the reaction RuCl4(g) + 7/6 Al(CH3)3(g) → RuAl(s) + 1/6 AlCl3(g) + 7/2 CH3Cl(g) | ωB97M(2) with measured sublimation enthalpies and rev-vdW-DF2's formation energy of the solid (remark: the same calculation in ωB97M-V missed its lab check) | reaction enthalpy at 298 K -3.26 eV
pre-reaction complex of the gas-phase ligand exchange SiH2(OCH3)2 + BH3 → SiH3OCH3 + BH2OCH3, singlet | r2SCAN-D4//ωB97X-D3(BJ) (remark: not checked against measurements) | enthalpy at 298 K relative to the separated reactants -78.1 kJ/mol
Si(110), with one F on each top Si atom, etch step (*Si)(*SiF)2SiF + F2(g) → (*SiF)2SiF2 + *SiF (F2 breaking the Si-Si back bond), 1.25 nm² cell | HSE06-D3(BJ)//r2SCAN+rVV10 (remark: not checked against measurements) | reaction energy (from the separated reactants to the product) -7.04 eV
bare 4H-polytype SiC(11-20), C atom (in C2H5S; bonded to 3 H and C) of reacted EtSH (split into C2H5S (on Si) and H (on C)), coverage 0.93 per nm² | PBEsol ΔSCF on r2SCAN+rVV10 geometries (remark: not checked against measurements; other products may be lower) | core-level C 1s binding-energy shift (relative to C bonded to 3 H and C in gaseous EtSH) -1.07 eV
cubic Sc2O3 in Ia-3, aluminum on the scandium site complexed with fluorine on the oxygen site, charge -1, C1 symmetry, atom: the defect's Al, with 5 O and 1 F as neighbours | r²SCAN | single-atom (Einstein) wavenumber (stiffest axis, with all other atoms held) 443 cm-1 | single-atom (Einstein) wavenumber (middle axis, with all other atoms held) 391 cm-1 | single-atom (Einstein) wavenumber (softest axis, with all other atoms held) 346 cm-1 | single-atom (Einstein) wavenumber (stiffest axis, with all other atoms held, 80-site cell, one k-point) 442 cm-1
perovskite KTaO3, (110) film at 0% biaxial strain, space group Pm-3m, pseudocubic axes a ≤ b | r2SCAN+rVV10 (remark: not checked against measurements) | lattice constant a 3.982 Å | lattice constant b 3.982 Å | lattice constant c 3.982 Å | volume per formula unit 63.14 Å³ | mean bond angle at the anions that join octahedra 180.0 degrees
amorphous In-Ga-Zn-O (In:Ga:Zn = 1:1:4), O atom (bonded to 2 In and 2 Zn; 2.49 Å from the defect) at interstitial H (charge -1; as a hydroxyl; nearest metals Zn at 2.5 Å, In at 2.6 Å, Zn at 2.9 Å, In at 2.9 Å and Zn at 3.4 Å) | LAK on r2SCAN geometries (remark: such values missed their lab check; a learned potential made the glass; metals trap two of the electrons, and in HSE06 such forms are almost never as stable as charge +1; includes a lasting rearrangement of the glass) | quadrupole coupling C_Q of ¹⁷O -2.43 MHz
fluorinated monoclinic HfO2(-111), with 18.3 F per nm², ligand transfer F* + Htfac → tfac* + HF (tfac = trifluoroacetylacetonate), which hands tfac to a top Hf atom (originally bonded to 5 F and 3 O), 1.31 nm² cell | HSE06-D3(BJ)//r2SCAN+rVV10 (remark: r2SCAN+rVV10 missed its lab check on barriers; the barrier may be largely the molecule's release from another site; the starting site has a lower form; the surface is metastable, as it has a lower form) | activation barrier (from the adsorbed state) 1.61 eV | transition-state energy (relative to the separated reactants) 0.58 eV | reverse barrier (from the adsorbed products) 0.05 eV
reaction Zr(N(CH3)2)3Cp(g) + 2 SiH3N(CH3)2(g) → ZrSi2(s) + 5 CH3NCH2(g) + 5/2 C2H4(g) + 3 H2(g) | optB88-vdW//rev-vdW-DF2 (remark: this method missed its lab check, putting depositions too far uphill) | electronic reaction energy 6.93 eV | reaction free energy with each gas at 1 bar (200 °C) 1.21 eV | reaction free energy with each gas at 1 bar (300 °C) 0.15 eV | reaction free energy with each gas at 1 bar (400 °C) -0.91 eV
amorphous In-Ga oxide (In:Ga = 1:1), In atom (bonded to 5 O; 2.78 Å from the defect) at interstitial H (charge +1; as a hydroxyl; nearest metals Ga at 2.4 Å, Ga at 2.7 Å, In at 2.8 Å, In at 2.8 Å and In at 2.8 Å) | r²SCAN (remark: not checked against measurements; a learned potential made the glass; without the cell's charged background, about 0.2 eV higher per unit of positive charge; with the core hole its sign may differ) | initial-state In 1s binding-energy shift (relative to its element's mean in the defect-free film) 0.03 eV | initial-state In 1s binding-energy shift (relative to the same atom without the defect) 0.25 eV
a Ge dangling bond (backed by two Si and one Ge) near the interface of SiO2 on relaxed Si0.75Ge0.25(001), 1.4 Å into the Si0.75Ge0.25 from interface 1, total charge 0, reaction: Ge• + HF → Ge-F + H | HISS (remark: one path at one site in one model; not checked against measurements) | reaction energy from separated reactants to separated products 1.39 eV
MgZnO2 (Pmc21) with Ce on 12.5% of the Mg sites (2.6×10²¹ cm⁻³), ordered alloy, periodic array of neutral dopants, at the undoped r2SCAN lattice, no spin-orbit coupling | r²SCAN (remark: not checked against measurements) | mean energy of the minority-spin Ce f level in the conduction band (above the valence band edge) 5.92 eV | bottom of the minority-spin Ce f level in the conduction band (above the valence band edge) 5.00 eV | top of the minority-spin Ce f level in the conduction band (above the valence band edge) 8.44 eV | filling of the minority-spin Ce f level in the conduction band 0.0 % | share on Ce of the minority-spin Ce f level in the conduction band 76 %